DFT results

Q: What does HSE06-D3(BJ)//r2SCAN+rVV10 give for an inhibitor layer of butyltrihydroxysilane (bound by Si(nBu)(OH)3 → SiC4H11O3* + H*, opening a bond of the surface) on amorphous SiO₂ with a methylated surface, used as a model of SiOCH, having 2.8 Si-CH₃ and 1.4 OH per square nanometer (A = 1.45 nm² per cell) (remark: r2SCAN+rVV10 missed its lab check on layers' densities and losses; one patch of a glass that a learned potential made; the slab may have a lower form)?
A: The differential reaction energy per molecule between coverages of 0 and 0.7 nm⁻² is -1.67 eV, the differential reaction energy per molecule between coverages of 0.7 and 1.4 nm⁻² is -1.90 eV, the differential reaction energy per molecule between coverages of 1.4 and 2.1 nm⁻² is -1.71 eV and the differential reaction energy per molecule between coverages of 2.1 and 2.8 nm⁻² is -1.50 eV.

Task: estimate the rev-vdW-DF2 result for the reaction CCHCHCO* → CHCHC* + CO* on Ru(0001) (remark: the saddle is mainly another motion than the bond's breaking).
Answer: C···C distance in the TS, breaking bond 1.52 Å, rigid-slab imaginary frequency at the first-order saddle point, given as a positive number 44 cm⁻¹, net QTAIM charge on the adsorbate in the transition state -0.82 e and zero-point vibrational energy correction to the forward reaction barrier -0.03 eV